Calculated properties

r2SCAN, at 0 K, by one route predicts that Sr4Bi2O [I4mm] has a P_s of 6.4 μC/cm2.
r2SCAN+rVV10, at 0 K, by one route predicts that the copper zinc gallium telluride CuZn2GaTe4 [I-42m, No. 121] has a P_s of 0 μC/cm2.
r2SCAN, at 0 K, by one route predicts that MoScMgNaO6 [P21, No. 4] has a P_s of 24.7 μC/cm2.
r2SCAN, at 0 K, by one route gives CuZn2GaS4 [I-42m] a P_s of 0 μC/cm2.
r2SCAN+rVV10, at 0 K, by one route predicts that Mg4CdSe5 [P3m1] has a P_s of 50.1 μC/cm2.
r2SCAN, at 0 K, by one route predicts that MoMgYNaO6 [P21, No. 4] has a P_s of 21.0 μC/cm2.
r2SCAN+rVV10, at 0 K, by one route predicts that ZnTe (zinc telluride) has a P_s of 0 μC/cm2.
r2SCAN+rVV10, at 0 K, by one route gives the lutetium aluminum oxide Lu3AlO6 [Cmc21, No. 36] a P_s of 36.9 μC/cm2.